First-principles data

At the DFT (r2SCAN) level, In4CaSb2 (space group R-3m) shows an enthalpy of formation of -0.18 eV per atom.

At the DFT (LDA) level, ordered Ta0.75Nb0.25W1.5Mo0.5 (space group Immm) shows an electronic DOS in a window of about ±0.4 eV centered on the Fermi energy of 0.485 states/eV per atom.

At the PET-OMat-S (machine-learned potential) level, AlAu3Pd4 (space group I4/mmm) shows a lowest zone-centre optic mode frequency (negative when imaginary) of 80.56 1/cm.

According to hybrid DFT (HSE06), WN (space group Pm-3m) has a calculated energy band gap of 0.00 eV.